Computed values

r²SCAN predicts that CdHg5S2Se4 in P1 (-1% biaxial strain in the (001) plane) has a volume of 27.9 Å³ per atom. r²SCAN predicts that MgAgS2O6 in C2/m has a volume of 13.3 Å³ per atom. PBEsol gives Sr6AsN in C2/m (-1% strain applied along the [100] axis) a volume of 38.0 Å³ per atom. optB88-vdW predicts that 2H-VSe2 in P63/mmc has a volume of 20.8 Å³ per atom. HSE06+D3(BJ) predicts that Lu2PbF2 in R-3m has a volume of 19.4 Å³ per atom. PET-OMat-S (machine-learned potential) predicts that SiSn in Imm2 (pressure: 2 GPa) has a volume of 28.3 Å³ per atom. PBEsol predicts that Ta2Nb2CN in P3m1 has a volume of 13.5 Å³ per atom. SevenNet-0+D3(BJ) (machine-learned potential) predicts that LaYO3 in P63/mmc has a volume of 16.7 Å³ per atom. LDA gives Mo2SSe2Te in P3m1 a volume of 19.6 Å³ per atom. PBEsol predicts that Fe2AlGa3O8 in R-3m (remark: not the ground state) has a volume of 10.3 Å³ per atom. MACE-MPA-0 (machine-learned potential) gives BaCuZn2Ga in Imm2 a volume of 21.9 Å³ per atom. MS1 predicts that V4WCr in P4/mmm has a volume of 13.3 Å³ per atom.